Computed values

With HISS, we obtain for ordered Sn0.125Ge0.125Si0.75 (Pm, #6) an energy of mixing from GeSi3 and SnSi3 in the Pmm2 structure of 9.883 meV/atom.